{"formula": "AlB2-type titanium diboride", "sg": "P6/mmm", "xc": "r²SCAN", "lattice constant a [Å]": 3.027, "lattice constant c [Å]": 3.229, "density [g/cm³]": 4.504, "mean distance to the nearest neighbour [Å]": 1.958, "mean distance from Ti to its 12 nearest neighbours [Å]": 2.379, "experiment": "a = 3.03, c = 3.229 Å (hexagonal), density 4.51 g/cm³ (ceramic, hot pressed)"}
{"formula": "In3Al2AsN2P2", "sg": "Cm", "xc": "GGA-PBEsol", "lattice constant a [Å]": 19.78, "lattice constant b [Å]": 3.728, "lattice constant c [Å]": 5.339, "density [g/cm³]": 4.907, "mean distance to the nearest neighbour [Å]": 2.156, "β of the conventional cell [°]": 104.5}
{"formula": "Cs2HfBr5I", "sg": "I4mm", "case": "-1% axial strain in the [110] direction", "xc": "r²SCAN", "lattice constant a [Å]": 7.867, "lattice constant c [Å]": 11.17, "density [g/cm³]": 4.665, "mean distance to the nearest neighbour [Å]": 2.935, "shortest distance from Hf to its first shell of neighbours [Å]": 2.611, "longest distance from Hf to its first shell of neighbours [Å]": 2.877}
{"formula": "gamma-indium monoselenide", "sg": "R3m", "xc": "HSE06+D3", "lattice constant a [Å]": 4.025, "lattice constant c [Å]": 25.77, "density [g/cm³]": 5.340, "mean distance to the nearest neighbour [Å]": 2.639, "shortest distance from Se to its first shell of neighbours [Å]": 2.639, "longest distance from Se to its first shell of neighbours [Å]": 2.640, "experiment": "a = 4 Å (rhombohedral, X-ray diffraction), density 5.53 g/cm³ (rhombohedral)"}